Computed values

o-hafnium oxide (space group Pca2_1, no. 29), magnesium on the hafnium site neighboring fluorine on the oxygen site (Mg_Hf–F_O), charge 0, spin 1/2, on the O site with 3 Hf at a mean 2.10 Å, about C1 symmetry, nucleus: Hf with 7 O at 2.02 to 2.27 Å, 2.27 Å from the atom with the most spin by DD-PBE0 on HSE06 geometries (remark: this charge is never the stable one; the electron may be partly the host's own) → net spin on the atom (in its Voronoi cell) -0.011 electrons
diamond cubic silicon (space group Fd-3m, no. 227), substitutional tellurium atom neighboring a substitutional aluminum atom (Te_Si–Al_Si), charge 0, spin 1/2, about C3v symmetry, nucleus: Si with 4 Si at 2.36 Å, 4.49 Å from the atom with the most spin, mean of 3 alike by r2SCAN on HSE06 geometries (remark: the cell is far too small for this state) → net spin on the atom (in its Voronoi cell) 0.003 electrons
4H-silicon carbide, fluorine on the carbon site neighboring a carbon-on-silicon antisite (F_C–C_Si), 4H polytype, charge 0, spin 1/2, on the hexagonal site of Si and the quasi-cubic site of C, about Cs symmetry, nucleus: C with 3 C at 1.57 Å, part of the defect and with the most spin by r2SCAN on HSE06 geometries → net spin on the atom (in its Voronoi cell) 0.606 electrons
β-Ga2O3 (space group C2/m), Cl on O's site next to Li on Ga's site, charge +1, spin 1, on the Ga site with 4 O at a mean 1.84 Å and the O site with 3 Ga at a mean 1.91 Å, about Cs symmetry, nucleus: Ga with 4 O at 1.82 to 1.89 Å, 1.89 Å from the atom with the most spin, mean of 2 alike by HSE06 → net spin on the atom (in its Voronoi cell) -0.005 electrons, net s spin on the atom (in its PAW sphere) -0.004 electrons, net p spin on the atom (in its PAW sphere) -0.009 electrons, net d spin on the atom (in its PAW sphere) 0.005 electrons
C (space group Fd-3m), Pt on C's site, charge -2, spin 1, about C3v symmetry, nucleus: C with 4 C at 1.51 to 1.55 Å, 4.01 Å from the atom with the most spin, mean of 3 alike by r2SCAN on HSE06 geometries (remark: the ground state is unsure) → net spin on the atom (in its Voronoi cell) 0.015 electrons
monoclinic ZrO2 (space group P21/c), F on O's site next to Hf on Zr's site, charge 0, spin 1/2, on the O site with 3 Zr at a mean 2.09 Å, about C1 symmetry, nucleus: F with 1 Hf at 2.12 Å and 2 Zr at 2.23 to 2.29 Å, part of the defect, 2.23 Å from the atom with the most spin by PBEsol on HSE06 geometries → net spin on the atom (in its Voronoi cell) 0.035 electrons
β-Si3N4 (space group P63/m), P on Si's site next to Ti on Si's site, charge 0, spin 1/2, about C1 symmetry, nucleus: Si with 4 N at 1.67 to 1.74 Å, 2.98 Å from the atom with the most spin by DD-PBE0 on HSE06 geometries → net spin on the atom (in its Voronoi cell) 0.005 electrons
alpha-quartz SiO2 (space group P3221), B on Si's site next to interstitial Li, charge +1, spin 1/2, about C1 symmetry, nucleus: Si with 4 O at 1.59 to 1.67 Å, 1.67 Å from the atom with the most spin by PBEsol on HSE06 geometries → net spin on the atom (in its Voronoi cell) -0.010 electrons
ZB indium phosphide, gallium on the phosphorus site (Ga_P), charge +3, spin 1/2, about Cs symmetry, nucleus: In with 4 P at 2.54 to 2.59 Å, 5.72 Å from the atom with the most spin, mean of 2 alike by HSE06 (remark: this charge is never the stable one) → net spin on the atom (in its Voronoi cell) 0.018 electrons, net s spin on the atom (in its PAW sphere) 0.003 electrons, net p spin on the atom (in its PAW sphere) 0.015 electrons, net d spin on the atom (in its PAW sphere) 0.004 electrons
boron nitride (space group F-43m, no. 216), silicon on the boron site neighboring carbon on the nitrogen site (Si_B–C_N), charge +1, spin 1/2, about C3v symmetry, nucleus: C with 3 B at 1.56 to 1.57 Å and 1 Si at 1.74 Å, part of the defect and with the most spin by r2SCAN on HSE06 geometries (remark: probably depends on the cell's size) → net spin on the atom (in its Voronoi cell) 0.181 electrons
hafnon (hafnium silicate), titanium on the hafnium site neighboring phosphorus on the silicon site (Ti_Hf–P_Si), charge 0, spin 1/2, about C2v symmetry, nucleus: Si with 4 O at 1.63 Å, 3.5 Å from the atom with the most spin, mean of 2 alike by HSE06 → net spin on the atom (in its Voronoi cell) 0.001 electrons
HZO (space group Pc, no. 7), tantalum on the hafnium site neighboring magnesium on the hafnium site (Ta_Hf–Mg_Hf), polar orthorhombic phase, Hf and Zr in alternate (001) planes, charge -2, spin 1/2, about C1 symmetry, nucleus: Hf with 7 O at 2.04 to 2.27 Å, 3.8 Å from the atom with the most spin by PBEsol on HSE06 geometries → net spin on the atom (in its Voronoi cell) 0.007 electrons
rutile tin dioxide, cadmium on the tin site (Cd_Sn), charge +1, spin 3/2, about C1 symmetry, nucleus: Sn with 6 O at 1.99 to 2.11 Å, 2.11 Å from the atom with the most spin by DD-PBE0 on HSE06 geometries → net spin on the atom (in its Voronoi cell) -0.007 electrons
cubic yttrium oxide (space group Ia-3, no. 206), native oxygen interstitial neighboring germanium on the yttrium site (O_i–Ge_Y), charge +2, spin 1/2, on the Y site with 6 O at a mean 2.28 Å, about C1 symmetry, nucleus: Y with 7 O at 2.23 to 2.54 Å, 2.26 Å from the atom with the most spin by HSE06 → net spin on the atom (in its Voronoi cell) -0.011 electrons, net s spin on the atom (in its PAW sphere) -0.001 electrons, net p spin on the atom (in its PAW sphere) -0.006 electrons, net d spin on the atom (in its PAW sphere) -0.013 electrons, net f spin on the atom (in its PAW sphere) -0.001 electrons
zinc-blende gallium arsenide, selenium on the arsenic site neighboring nitrogen on the arsenic site (Se_As–N_As), charge 0, spin 1/2, about Cs symmetry, nucleus: Ga with 1 N at 2.06 Å and 3 As at 2.50 to 2.52 Å, 3.36 Å from the atom with the most spin, mean of 2 alike by PBEsol on HSE06 geometries (remark: this charge is never the stable one; the cell is far too small for this state) → net spin on the atom (in its Voronoi cell) 0.040 electrons
hexagonal lanthanum oxide (space group P-3m1, no. 164), aluminum on the lanthanum site (Al_La), charge -1, spin 1/2, about Cs symmetry, nucleus: La with 7 O at 2.35 to 2.70 Å, 8.62 Å from the atom with the most spin by DD-PBE0 on HSE06 geometries (remark: the cell is far too small for this state) → net spin on the atom (in its Voronoi cell) 0.003 electrons
zinc-blende SiGe, iron on the silicon site (Fe_Si), an ordered alloy, charge -2, spin 2, about Td symmetry, nucleus: Si with 4 Ge at 2.38 to 2.40 Å, 3.94 Å from the atom with the most spin, mean of 12 alike by PBEsol on HSE06 geometries (remark: a mean over unlike nuclei or directions) → net spin on the atom (in its Voronoi cell) 0.024 electrons